First-principles data

Q: What does HSEsol give for La2NiSb in Pnma (+2% uniaxial strain along [001])?
A: The volume is 27.0 Å³ per atom.

Q: What does SevenNet-l3i5 (machine-learned potential) give for the Ba-Pd-Sn compound BaPdSn3 in I4mm?
A: The formation energy per atom is -0.64 eV atom⁻¹.

Task: estimate the DFT-r2SCAN result for Ga2Al2BSb5 in R3m.
Answer: mass density 4.988 g/cc, average nearest-neighbor distance 2.548 Å, a-axis length 4.239 Å, c lattice constant 52.18 Å and average distance from the Sb site to its first coordination shell 2.599 Å

Task: estimate the DFT-r2SCAN result for the Au-Ga compound Au3Ga in Immm.
Answer: reflectance R at λ = 589 nm 70.76 %, RI at 589 nm 2.133, optical constant k at λ = 589 nm 4.400, RI at 193 nm 1.534 and optical constant k at λ = 193 nm 1.729

Q: What does DFT-PBEsol give for Cd5Zn2Te7 (cadmium zinc telluride) in R3m?
A: The formation energy per atom is -0.36 eV atom⁻¹.

Q: What does DFT-HSE06 give for Ca4SbBr5 in C2/m (uniaxial ε_[010] = +3%, ε⊥ = 0)?
A: The average nearest-neighbor distance is 2.986 Å, the minimum first-shell distance around Br is 2.935 Å and the longest Br bond length in the first coordination shell is 3.161 Å.

Q: What does DFT-PBEsol give for GeRuSi in Pnma?
A: The formation energy per atom is -0.33 eV atom⁻¹.

Task: estimate the DFT-PBEsol result for Fe3Pt2PdNi6 in Pmm2.
Answer: density of states within about 0.4 eV of the Fermi energy 0.942 states/eV per atom, spin polarization near EF -57.30 % and largest on-site spin moment 3.077 Bohr magnetons

Task: estimate the DFT-PBEsol result for the La-Cu-Ga compound LaCu2Ga2 in P4/nmm.
Answer: formation energy per atom -0.45 eV atom⁻¹

Task: estimate the DFT-r2SCAN result for the La-Y compound LaY4 in I4/m.
Answer: volume 34.1 Å³ per atom

Q: What does r2SCAN0 give for RbMgBiCl6 (rubidium magnesium bismuth chloride) in P312 (under an applied pressure of 3 GPa)?
A: The calculated direct band gap is 5.949 eV and the median optical transition energy is 11.16 eV.

Q: What does LDA+U give for Ba2MnO3 (barium manganese oxide) in P-3m1 (under an applied pressure of 8 GPa)?
A: The largest on-site spin moment is 4.686 Bohr magnetons.

Q: What does SOGGA11 give for Ga6AlP6Sb in R3m?
A: The calculated band gap is 0.00 eV.

Task: estimate the DFT-r2SCAN result for Ag2CdSiSe2Te2 in C2.
Answer: volume 28.4 Å³ per atom

Q: What does DFT-PBEsol give for InAl2Ga2P3As2 in Cm?
A: The formation energy per atom is -0.38 eV atom⁻¹.

Q: What does DFT-PBEsol give for FeCoSi (iron cobalt silicide) in P63/mmc (lattice fixed to that of FeCoGa)?
A: The average nearest-neighbor distance is 2.374 Å and the average distance from the Si site to its 11 nearest neighbors is 2.522 Å.

Q: What does PET-OMat-S (machine-learned potential) give for Rb2CaSn2Se4 (rubidium calcium tin selenide) in C2/m?
A: The volume is 33.4 Å³ per atom.

Task: estimate the DFT-PBEsol result for the Cu-In-Bi compound Cu4In3Bi in C2/m.
Answer: volume 18.8 Å³ per atom

Q: What does DFT-PBEsol give for Co6BSn2 in P-62m (lattice fixed to that of Co6BGe2)?
A: The density of states within about 0.2 eV of the Fermi energy is 1.079 states/eV per atom, the spin polarization near EF is -40.94 % and the largest on-site spin moment is 0.864 Bohr magnetons.

Q: What does BLYP+D3 give for Cd3MgS2Te2 in Pmm2 (+0.8% (100) biaxial strain)?
A: The volume is 29.4 Å³ per atom.

Task: estimate the DFT-PBEsol result for orthorhombic CaVO3 in Pnma.
Answer: volume 10.4 Å³ per atom

Task: estimate the HSE06+D3(BJ) result for PAt3 in R-3.
Answer: lowest zone-center optical phonon frequency (negative if imaginary) 31.94 1/cm

Task: estimate the DD-RSH-CAM result for Cs2ThI6 (cesium thorium iodide) in Fm-3m.
Answer: calculated band gap 5.05 eV

Task: estimate the DFT-r2SCAN result for ZnMoF6 (zinc molybdenum fluoride) in P4/mmm (P4/mmm ordering, 33% unlike pairs).
Answer: density of states within about 0.4 eV of the Fermi energy 0.283 states/eV per atom, spin polarization near EF 80.17 %, largest on-site spin moment 1.847 Bohr magnetons and total energy with respect to the Fm-3m-ordered phase 157.7 meV atom⁻¹

Task: estimate the SevenNet-l3i5 (machine-learned potential) result for CsAcS2 (cesium actinium sulfide) in P63/mmc.
Answer: lowest zone-center optical phonon frequency (negative if imaginary) 26.65 1/cm

Q: What does rVV10 give for C24H20ClNO2Se2 in P-1 (remark: doubtful)?
A: The hole conductivity effective mass (directional harmonic mean) is 5.565 m_0.

Task: estimate the DFT-PBEsol result for CrMn2Ir in Fm-3m (remark: doubtful: the cell is unstable against strain in DFT).
Answer: GH 81.51 GPa, E_Hill 212.9 GPa, elastic stiffness coefficient c11 239.5 GPa, elastic stiffness coefficient c12 154.6 GPa, elastic stiffness coefficient c44 125.9 GPa and polycrystalline Poisson's ratio ν (Hill average) 0.306

Task: estimate the optB86b-vdW result for the Ta-Ir compound Ta7Ir in Im-3m.
Answer: density of states within about 0.2 eV of the Fermi energy 0.917 states/eV per atom, GH 54.45 GPa, E_Hill 151.1 GPa, elastic stiffness coefficient c11 314.5 GPa, elastic stiffness coefficient c12 177.9 GPa and elastic stiffness coefficient c44 46.75 GPa

Task: estimate the DFT-PBEsol result for the Nb-Fe-Cu compound Nb3FeCu in Fmmm (-0.75% (001) biaxial strain).
Answer: volume 15.5 Å³ per atom

Task: estimate the PET-OMAD-S (machine-learned potential) result for thoreaulite (Ta2SnO6) (-3% (010) biaxial strain).
Answer: total energy per atom referenced to zero strain 13.42 meV atom⁻¹ and half-trace of the in-plane stress tensor (compression negative) -5.681 GPa

Task: estimate the vdW-DF-C09 result for the Mo-Ir-Co-Pt compound Mo2IrCo2Pt3 in Pmm2.
Answer: net magnetization 0.44 μ_B/atom

Task: estimate the DFT-PBEsol result for Sr2MoO5 (strontium molybdenum oxide) in I4mm (remark: doubtful).
Answer: hole conductivity effective mass (directional harmonic mean) 4.928 m_0